Computed values

At the PBEsol ΔSCF on r2SCAN+rVV10 geometries level, a Cl atom (bonded to Si of the surface) of reacted BCl3 (split into BCl2HO (with OH from the slab, with no bond to the surface) and Cl (on Si)) on OH- and H-passivated Si(100)-2×1 (one of each per dimer, OH lining one side of the row and H the other) (surface concentration Γ = 0.85 nm⁻²) (remark: its lab check passed, but had no case like this; other products may be lower) shows a BE(Cl 2p3/2) relative to E$_{vac}$ of the surface prior to adsorption (single-line experimental calibration) of 203.56 eV.

At the PBEsol ΔSCF on r2SCAN+rVV10 geometries level, a Cl atom (bonded to Si; accepting an H bond from O) of intact adsorbed SiCl4 on hydroxylated monoclinic HfO2(-111), with 2.3 terminal OH and 2.3 bridging OH per nm² (coverage 0.76 per nm²) (remark: its lab check passed, but had no case like this; at best metastable, as a reacted form is lower) shows a BE(Cl 2p3/2) relative to E$_{vac}$ of the surface prior to adsorption (single-line experimental calibration) of 204.22 eV.

At the r2SCAN ΔSCF on r2SCAN+rVV10 geometries level, a Cl atom (in BCl2; bonded to B; one of 2 alike) of reacted BCl3 (split into CH3BCl2 (with CH3 from the slab, with no bond to the surface) and Cl (on Si)) on α-cristobalite SiO2(101) with 2.4 OSiMe3 and 2.4 OH per nm² (coverage 0.61 per nm²) (remark: its lab check passed, but had no case like this; one of several forms of this termination; other products may be lower) shows a BE(Cl 2p3/2) relative to E$_{vac}$ of the surface prior to adsorption (single-line experimental calibration) of 205.07 eV.

According to RPBE ΔSCF on r2SCAN+rVV10 geometries, a Cl atom (in Cl3Ti; bonded to Ti) of the adsorbed product of the step TiCl4 → TiCl3* + Cl* on Mo(110) surface with a 1/2 ML (2×1) oxygen overlayer in threefold sites (surface concentration Γ = 0.89 nm⁻²) (remark: its lab check passed, but had no case like this; the product may have lower forms) has a Cl 2p3/2 binding energy (referenced to the Fermi level, calibrated to one measured line) of 198.38 eV.

According to HSE06 ΔSCF on r2SCAN+rVV10 geometries, a Cl atom (bonded to Si; one of 2 alike) of intact adsorbed SiCl2 on am-Al$_{2}$O$_{3}$ with a surface OH concentration of 7.2 per nm² (surface concentration Γ = 0.90 nm⁻²) (remark: its lab check passed, but had no case like this; one small patch, and a learned potential made the glass; the surface is metastable, as it has a lower form; at best metastable, as a reacted form is lower; a bond of the surface opens) has a BE(Cl 2p3/2) relative to E$_{vac}$ of the surface prior to adsorption (single-line experimental calibration) of 203.84 eV.

At the RPBE ΔSCF on r2SCAN+rVV10 geometries level, a Cl atom (in Cl2Si; bonded to Si, and to Ru of the surface) of reacted Si2Cl6 (split into ClSi (on Ru), 3 × Cl (on Ru) and Cl2Si (on Ru)) on clean Ru(0001) surface (surface concentration Γ = 0.99 nm⁻²) (remark: its lab check passed, but had no case like this; other products may be lower) shows a Cl 2p3/2 binding energy (referenced to the Fermi level, calibrated to one measured line) of 199.06 eV.